{"compound": "GaAlSTeSe", "space_group": "P1", "method": "DFT-HSE06", "remark": "doubtful: it includes the strain energy of another functional's geometry", "energy of mixing from GaAlSSe2 and GaAlSTe2 in the Cc structure [meV/atom]": 9.300}
{"compound": "ordered GaAlSTe0.5Se1.5", "space_group": "No. 1", "method": "DFT (LDA)", "remark": "doubtful: it includes the strain energy of another functional's geometry", "energy of mixing from GaAlSSe2 and GaAlSTe2 in the Cc structure [meV/atom]": 2.880}